{"compound": "Mo5Ag3", "space_group": "C2/m", "method": "DFT (LDA)", "remark": "doubtful: it includes the strain energy of another functional's geometry", "E_f [eV per atom]": 0.51}
{"compound": "NiCo5Ge3", "space_group": "P63/mcm", "system": "at 6 GPa", "method": "SevenNet-l3i5 (machine-learned potential)", "mean atomic volume [A^3/atom]": 11.3}
{"compound": "C8H26Al2N4", "space_group": "P-1", "system": "(001) plane strained biaxially by +1%", "method": "r2SCAN+D3(BJ)", "mean atomic volume [A^3/atom]": 8.3}
{"compound": "NaCuCdS2", "space_group": "P3m1", "system": "pressurized to 3 GPa", "method": "r2SCAN+rVV10", "remark": "doubtful", "mh* (harmonic average over directions) [m₀]": 0.368}
{"compound": "Sr2Pd3AuBi4", "space_group": "P-4m2", "method": "DFT-r2SCAN", "D(E) averaged from about 0.2 eV below to about 0.2 eV above EF [states/eV per atom]": 0.423}
{"compound": "LiBGeS4", "space_group": "I-4", "system": "I-4 order with 78% unlike pairs", "method": "DFT-r2SCAN", "mean atomic volume [A^3/atom]": 18.6}
{"compound": "Lu2Pb2O7", "space_group": "Fd-3m", "method": "MACE-MPA-0 (machine-learned potential)", "E_f [eV per atom]": -2.27}
{"compound": "LaCoZn3", "space_group": "Pm-3m", "system": "pressurized to 15 GPa", "method": "WC", "D(E) averaged from about 0.2 eV below to about 0.2 eV above EF [states/eV per atom]": 0.749}
{"compound": "PbMoF6", "space_group": "I4/m", "method": "DFT-r2SCAN", "net magnetic moment μ [μB/atom]": 0.25}
{"compound": "BeCd3TeS3", "space_group": "Amm2", "system": "fixed BeHg3TeS3 cell", "method": "PBEsol0", "computed band gap [eV]": 2.50}
{"compound": "chalcopyrite CuBSe2", "system": "pressurized to 12 GPa", "method": "DFT-HSE06", "mean atomic volume [A^3/atom]": 15.3}
{"compound": "CAl4I6O", "space_group": "R3m", "method": "rVV10", "lowest optical phonon frequency at Γ (imaginary shown as negative) [cm^-1]": -91.63}
{"compound": "WRu2Ga", "space_group": "P4/mmm", "method": "DFT-r2SCAN", "Debye temperature ΘD from the average sound velocity [K]": 402.9}
{"compound": "VPt3Se6Te2", "space_group": "P3m1", "system": "uniaxial strain ε = -1% along [11-20]", "method": "rev-vdW-DF2", "DOS spin polarization near EF [%]": 45.02, "maximum spin magnetic moment on a single atom [μB]": 1.665, "strain-induced change in total energy [meV atom⁻¹]": 0.535, "σ (uniaxial, tension positive) [GPa]": -0.762}
{"compound": "Co3AgCu4", "space_group": "Cm", "method": "PET-OMat-S (machine-learned potential)", "E_f [eV per atom]": 0.22}
{"compound": "ZnIn4P4Se", "space_group": "R3m", "method": "DFT-PBEsol", "mean atomic volume [A^3/atom]": 24.9}